compound	space group	system	method	result
InAl4Sb5	I-4m2	-2.4% biaxial strain in the (001) plane, other dimensions held	r2SCAN	average distance from each atom to its closest neighbor 2.650 Å; d_min(Sb–first shell) 2.631 Å; maximum first-shell Sb–neighbour separation r_max 2.762 Å
rhombohedral Cu2GeCl6	R-3	on the lattice of Cu2SnCl6	HSE06+D3	average distance from each atom to its closest neighbor 2.273 Å; average Ge-site bond length (6 nearest neighbors) 2.323 Å
polar orthorhombic hafnium oxide	Pca21	+3.6% shear strain between [100] and [010]	r2SCAN	average distance from each atom to its closest neighbor 2.056 Å; d_min(Hf–first shell) 2.020 Å
orthorhombic AuRbH2I4	I222	on the lattice of RbAgH2I4	r2SCAN	average distance from each atom to its closest neighbor 2.273 Å; average Au-site bond length (4 nearest neighbors) 2.834 Å
monoclinic GaGe3C3N	Pm	on the lattice of GaSi3C3N	r2SCAN	average distance from each atom to its closest neighbor 1.885 Å; average Ge-site bond length (4 nearest neighbors) 1.886 Å
monoclinic strontium pyrophosphate (Sr2P2O7)	C2/m	+3.38% shear strain between [001] and [010]	r2SCAN	average distance from each atom to its closest neighbor 1.698 Å; d_min(P–first shell) 1.517 Å; maximum first-shell P–neighbour separation r_max 1.607 Å
tetragonal ordered In0.8Al0.2As	I-4m2	on the lattice of In4AlP5	r2SCAN	average distance from each atom to its closest neighbor 2.503 Å; average As-site bond length (4 nearest neighbors) 2.519 Å
aluminum arsenide (AlAs)	-	+2.4% shear strain between [001] and [110]	r2SCAN	average distance from each atom to its closest neighbor 2.446 Å; d_min(Al–first shell) 2.446 Å; maximum first-shell Al–neighbour separation r_max 2.470 Å
orthorhombic AlCrS3	Cmc21	on the lattice of CrAlSe3	r2SCAN+rVV10	average distance from each atom to its closest neighbor 2.320 Å; mean radius of the first coordination shell around the sulfur site 2.417 Å
orthorhombic PbCdGeO4	Pmc21	+1.6% biaxial strain in the (100) plane, other dimensions held	r2SCAN	average distance from each atom to its closest neighbor 2.104 Å; d_min(Ge–first shell) 1.902 Å; maximum first-shell Ge–neighbour separation r_max 2.016 Å
monoclinic Co2Cr	C2/m	on the lattice of CrRh2	PBEsol	average distance from each atom to its closest neighbor 2.600 Å; average Co-site bond length (12 nearest neighbors) 2.629 Å
trigonal Y2CN2O2	P-3m1	+4.5% shear strain between [11-20] and [1-100]	r2SCAN	average distance from each atom to its closest neighbor 1.790 Å; d_min(Y–first shell) 2.212 Å; maximum first-shell Y–neighbour separation r_max 2.624 Å
MgZnO2	R-3m	+5.4% shear strain between [0001] and [11-20]	r2SCAN	average distance from each atom to its closest neighbor 2.072 Å; d_min(Zn–first shell) 2.074 Å; maximum first-shell Zn–neighbour separation r_max 2.211 Å
cubic AlCu5	F-43m	on the lattice of Cu5Sn	r2SCAN	average distance from each atom to its closest neighbor 2.560 Å; average Al-site bond length (16 nearest neighbors) 2.870 Å
trigonal Zr2Hf2S3Se5	P3m1	+3% biaxial strain in the (0001) plane, other dimensions held	r2SCAN+D3(BJ)	average distance from each atom to its closest neighbor 2.641 Å; d_min(Hf–first shell) 2.576 Å; maximum first-shell Hf–neighbour separation r_max 2.701 Å
monoclinic BeMg2Se3	Cc	on the lattice of Mg2BeS3	HSE06	average distance from each atom to its closest neighbor 2.237 Å; mean radius of the first coordination shell around the selenium site 2.144 Å
CuNiH3	Pm-3m	on the lattice of LiNiH3	r2SCAN	average distance from each atom to its closest neighbor 1.742 Å; average Cu-site bond length (12 nearest neighbors) 2.275 Å
tetragonal Ru2LaGe2	I4/mmm	on the lattice of LaCo2Ge2	r2SCAN	average distance from each atom to its closest neighbor 2.541 Å; average Ru-site bond length (4 nearest neighbors) 2.391 Å
NiF3	Pm-3m	on the lattice of TiF3	r2SCAN	average distance from each atom to its closest neighbor 1.956 Å; average Ni-site bond length (6 nearest neighbors) 1.956 Å
tetragonal Ni2BaAs2	I4/mmm	on the lattice of BaRu2As2	r2SCAN	average distance from each atom to its closest neighbor 2.599 Å; average Ni-site bond length (4 nearest neighbors) 2.361 Å
rhombohedral PbSrTe2	R-3m	on the lattice of SrCaTe2	r2SCAN	average distance from each atom to its closest neighbor 3.265 Å; average Pb-site bond length (6 nearest neighbors) 3.254 Å
CaV2O6	C2/m	+1% uniaxial strain along [001], other dimensions held	r2SCAN	average distance from each atom to its closest neighbor 1.776 Å; d_min(O–first shell) 1.622 Å; maximum first-shell O–neighbour separation r_max 1.992 Å
MgTi2Cu3	P4/mmm	on the lattice of MgTi2Pd3	r2SCAN	average distance from each atom to its closest neighbor 2.733 Å; average Cu-site bond length (12 nearest neighbors) 2.806 Å
rutile magnesium fluoride	-	+4.5% shear strain between [001] and [110]	PBEsol	average distance from each atom to its closest neighbor 1.979 Å; d_min(F–first shell) 1.975 Å; maximum first-shell F–neighbour separation r_max 2.020 Å